First-principles data

compound, symmetry, case, method, lattice constant a [Å], lattice constant c [Å], mean distance from the doped site to its 4 nearest neighbours [Å], change in volume per atom [%]
CdMgS2, P3m1, "Al substituting for Cd, 1 in 9", DFT-PBEsol, 4.077, 6.556, 2.289, -0.287